Calculated properties

We ran DFT (PBEsol) on Cd$_4$STe$_3$ in Pmm2 and found that its direction-averaged hole mass m$_h$ (harmonic mean) is 0.141 m0, its Hill-averaged shear modulus G$_H$ is 14.74 GPa, its E$_{VRH}$ is 39.85 GPa, its ν$_{VRH}$ is 0.352 and its longitudinal sound speed in the polycrystalline material is 3.369 km s⁻¹.
We ran vdW-DF3-opt1 on K3InCl6 in R-3 and found that its direction-averaged hole mass m$_h$ (harmonic mean) is 5.135 m0.
When MgSn$_2$GeO$_4$ in I4mm is calculated with MVS, the direction-averaged hole mass m$_h$ (harmonic mean) is 1.134 m0.
When Al$_2$GeSe in I$\bar{4}$2d is calculated with EV93, the direction-averaged hole mass m$_h$ (harmonic mean) is 0.561 m0.
When Cd$_7$S$_5$Te$_2$ in R3m is calculated with r2SCAN meta-GGA (remark: doubtful: the gap is so narrow that the bands may be inverted), the direction-averaged hole mass m$_h$ (harmonic mean) is 0.271 m0.
When AuCu$_3$O$_2$ in P2 is calculated with N12, the direction-averaged hole mass m$_h$ (harmonic mean) is 0.509 m0.
When Li2CaPbBr6 in R3 is calculated with TASK, the direction-averaged hole mass m$_h$ (harmonic mean) is 2.139 m0.
We ran r2SCAN+rVV10 on Pb₄SSeTe₂ in Pm and found that its direction-averaged hole mass m$_h$ (harmonic mean) is 0.146 m0.
We ran r2SCAN+D3(BJ) on Ca2SCl2 in P-3m1 (remark: doubtful) and found that its direction-averaged hole mass m$_h$ (harmonic mean) is 1.026 m0.
When SnPt3S6Se2 in P3m1 is calculated with optPBE-vdW, the direction-averaged hole mass m$_h$ (harmonic mean) is 1.545 m0.
When Ce$_2$N$_2$S in P$\bar{3}$m1 is calculated with DFT (PBEsol) (remark: doubtful), the direction-averaged hole mass m$_h$ (harmonic mean) is 1.160 m0.
We ran TASK on CaHfSi$_2$O$_7$ in C2 (remark: doubtful) and found that its direction-averaged hole mass m$_h$ (harmonic mean) is 2.944 m0.
We ran HSE06 hybrid DFT on Pb$_2$Sn$_2$Se$_2$TeS in Cm and found that its direction-averaged hole mass m$_h$ (harmonic mean) is 0.113 m0 and its PbSnSeTe–PbSnSeS mixing energy (C2/m endmembers as reference) is 4.154 meV atom⁻¹.
We ran DFT (PBEsol) on CsK$_3$Se$_2$ in P$\bar{4}$m2 and found that its direction-averaged hole mass m$_h$ (harmonic mean) is 1.989 m0, its Hill-averaged shear modulus G$_H$ is 6.32 GPa, its E$_{VRH}$ is 16.78 GPa, its single-crystal elastic constant C11 is 25.24 GPa and its single-crystal elastic constant C12 is 13.37 GPa.
We ran AM05 on Pb5SSe3Te in R3m (remark: doubtful) and found that its direction-averaged hole mass m$_h$ (harmonic mean) is 0.127 m0.
When KTlGe$_2$Br$_6$ in R3 is calculated with AM05, the direction-averaged hole mass m$_h$ (harmonic mean) is 0.614 m0.